DFT results

Task: estimate the PBE+D3(BJ) result for a two-dimensional structure of ordered In₀.₅Ga₀.₅Se₀.₅Te₀.₅ (P3m1, #156) (thickness of 3 layers) (remark: doubtful).
Answer: electron affinity (EA) 4.65 eV

Task: estimate the DFT (PBEsol) result for a (112̄0)-oriented surface of ordered Mg₀.₅Zn₀.₅O (P3m1, #156) (d_slab = 6.5 Å).
Answer: electron affinity (EA) 3.62 eV

Q: What does DFT (LDA) give for a sheet of Al4TeSeS2 (remark: doubtful)?
A: The electron affinity (EA) is 4.24 eV.

Q: What does DFT (PBE) give for a (101̄1)-oriented surface of BaGe₃ (P6₃/mmc, #194) (d_slab = 3.8 Å)?
A: The electron affinity (EA) is 3.12 eV.

Q: What does DFT (r2SCAN) give for the (001) surface of LuAgSe2 (P212121) (13.4 Å film)?
A: The electron affinity (EA) is 4.45 eV.

Task: estimate the HSE06@PBE result for a film with its surfaces parallel to the (110) planes of lithium zinc phosphide (approximately 8 Å thick, with Ag on the outermost Li sites).
Answer: electron affinity (EA) 3.73 eV

In experiments on Y2O3 (Ia-3), the electron affinity is 1.84 eV.
Task: estimate the DFT (r2SCAN) result for a (0001)-oriented surface of yttrium(III) oxide (R3̄c, #167) (d_slab = 5.1 Å).
Answer: electron affinity (EA) 0.88 eV

Task: estimate the hybrid DFT (HSE06) result for a two-dimensional structure of Sn₂GeSe₆ (C2/m, #12) (thickness of 3 layers).
Answer: electron affinity (EA) 5.37 eV

Q: What does DFT (PBEsol) give for a (0 1 0)-oriented surface of TiPdSi₂ (Pmc2₁, #26) (d_slab = 4.8 Å)?
A: The electron affinity (EA) is 4.57 eV.

Q: What does DFT (r2SCAN) give for a (1 0 0)-oriented surface of ordered CdS₀.₄Se₀.₄Te₀.₂ (Imm2, #44) (d_slab = 8.6 Å)?
A: The electron affinity (EA) is 4.03 eV.

Task: estimate the DFT (PBE) result for a sheet of WMoSe4 (Pmma) (3 layers).
Answer: electron affinity (EA) 3.93 eV

Task: estimate the DFT (PBEsol) result for the (001) surface of SnF2 (P41212) (10.6 Å film).
Answer: electron affinity (EA) 2.47 eV

Task: estimate the DFT (PBE) result for the (100) surface of Ga2InPAs2 (I-4m2) (4.0 Å film).
Answer: electron affinity (EA) 3.77 eV

Q: What does PBE+D3(BJ) give for a two-dimensional structure of gallium(II) sulfide (R3̄m, #166) (thickness 1 layer)?
A: The electron affinity (EA) is 3.75 eV.

Task: estimate the HSEsol result for a (112̄0)-oriented surface of ordered In₀.₂Ga₀.₈As₀.₈Sb₀.₂ (R3m, #160) (d_slab = 6.2 Å).
Answer: electron affinity (EA) 4.61 eV

Task: estimate the DFT (PBE) result for a sheet of ZnAlGaP2I2 (remark: doubtful).
Answer: electron affinity (EA) 3.55 eV

Task: estimate the HSE06@PBE result for a two-dimensional structure of ordered Sn₀.₅Ge₀.₅S₂.
Answer: electron affinity (EA) 4.25 eV

Q: What does PBE+D3(BJ) give for a two-dimensional structure of tungsten trisulphide (P4/ncc, #130) (thickness of 2 layers)?
A: The electron affinity (EA) is 4.77 eV.

Q: What does PBE+D3 give for a (112̄0)-oriented surface of InAlO₃ (R3c, #161) (d_slab = 5.2 Å)?
A: The electron affinity (EA) is 5.00 eV.

Q: What does r2SCAN+D3(BJ) give for a two-dimensional structure of AgBiPCl (R3m, #160) (thickness 1 layer) (remark: doubtful)?
A: The electron affinity (EA) is 3.54 eV.

Task: estimate the HSE06@PBE result for a two-dimensional structure of W₂MoS₃Se₃ (Cm, #8) (thickness 1 layer) (remark: doubtful).
Answer: electron affinity (EA) 3.16 eV

Q: What does rSCAN give for a (1 1 0)-oriented surface of ordered Sc₀.₅In₀.₅N (P4/mmm, #123) (d_slab = 4.6 Å)?
A: The electron affinity (EA) is 3.64 eV.

Task: estimate the WC result for a (112̄0)-oriented surface of ordered CdSe₀.₅Te₀.₅ (P3m1, #156) (d_slab = 4.5 Å).
Answer: electron affinity (EA) 3.27 eV

Task: estimate the optB88-vdW result for a two-dimensional structure of HfPtS₄ (P2/m, #10) (thickness 1 layer) (remark: doubtful: the cell's symmetry or starting geometry may have kept it from a lower structure).
Answer: electron affinity (EA) 5.51 eV

Q: What does PBE0@PBE give for the (001) surface of LiH (Fm-3m) (10.1 Å film)?
A: The electron affinity (EA) is 1.18 eV.

Task: estimate the WC result for a (112̄0)-oriented surface of AgBiAsI (P3m1, #156) (d_slab = 4.3 Å).
Answer: electron affinity (EA) 3.73 eV

As measured, PbSe (Fm-3m) has an electron affinity of 4.2 eV.
Q: What does WC give for a (0 0 1)-oriented surface of rock-salt lead(II) selenide (d_slab = 9.3 Å)?
A: The electron affinity (EA) is 3.74 eV.

Q: What does HSE06@PBE give for a (0 0 1)-oriented surface of zinc tantalate (C2, #5) (d_slab = 5.8 Å)?
A: The electron affinity (EA) is 1.77 eV.

As measured, CdTe (zinc blende, F-43m) has an electron affinity of 4.3 eV.
Q: What does DFT (PBEsol) give for a (1 1 0)-oriented surface of cadmium telluride (d_slab = 11.4 Å)?
A: The electron affinity (EA) is 3.93 eV.

Q: What does PBE+D3 give for a (1 0 0)-oriented surface of ordered Ga₀.₅Al₀.₅Sb (P4̄m2, #115) (d_slab = 15.2 Å)?
A: The electron affinity (EA) is 4.13 eV.

Task: estimate the hybrid DFT (HSE06) result for a (0001)-oriented surface of hexagonal germanium oxide (d_slab = 5.7 Å).
Answer: electron affinity (EA) 5.79 eV

Measurements on AgBr (Fm-3m) find an electron affinity of 3.5 eV (p-type).
Q: What does DFT (LDA) give for a (112̄0)-oriented surface of wurtzite silver(I) bromide (d_slab = 8.7 Å)?
A: The electron affinity (EA) is 5.00 eV.